Computed values

single Co adatom on the Ta_0.75Bi_0.25 top layer of Ta(110) / RPBE (remark: not checked against measurements; the adatom is metastable, as it's lower once it enters or rearranges the surface; it may sink or react before it hops; probably depends on the cell's size; functionals disagree on its spin; the added element's arrangement is assumed) / activation energy for adatom exchange with a surface atom 0.214 eV
single Co adatom on the Cu_0.75Sb_0.25 top layer of Cu(100) / DFT-PBEsol (remark: not checked against measurements; the adatom is metastable, as it's lower once it enters or rearranges the surface; it may sink or react before it hops; the added element's arrangement is assumed) / activation energy for adatom exchange with a surface atom 0.192 eV